Simulation summary

At the DFT (r2SCAN) level, PtSnSe (Pca2₁) (remark: without LO-TO splitting) shows a highest-frequency Γ mode without LO–TO splitting of 215 cm-1.